Sn_In defect near the interface between amorphous HfO₂ and the amorphous In₃GaZn₂O₈ beneath it, 0.9 Å from interface 2 in a-In₃GaZn₂O₈, coordinated by 6 O by DFT (r2SCAN) (remark: one site in one model; shallow levels aren't counted) → stable charge q between the valence and conduction band edges of a-In₃GaZn₂O₈ 1 e